Nb_Hf point defect close to the interface of amorphous HfO<sub>2</sub> on amorphous SiO<sub>2</sub>, within a-HfO<sub>2</sub>, 0.2 Å beyond interface 2, first shell of 7 O by DFT (r2SCAN) (remark: one site in one model; the same calculation in HSE06 missed its lab check) => +1/0 trap level above the valence band edge of amorphous HfO<sub>2</sub> 2.48 eV
interstitial O near the interface of amorphous HfO2 on amorphous Al2O3, 1.5 Å into the amorphous Al2O3 from interface 1, bonded to 2 O at charge +2, bonded to 2 Al + 1 Hf at charge -2 by hybrid DFT (HSE06) (remark: one site in one model; the glass itself may hold the carrier; this method missed its lab check) => +2/0 trap level above the valence band edge of amorphous HfO<sub>2</sub> 0.08 eV, (+2/0) charge transition level below the CBM of amorphous HfO<sub>2</sub> 5.47 eV, +2/0 trap level above the valence band edge of amorphous Al<sub>2</sub>O<sub>3</sub> 0.17 eV, (+2/0) charge transition level below the CBM of amorphous Al<sub>2</sub>O<sub>3</sub> 5.27 eV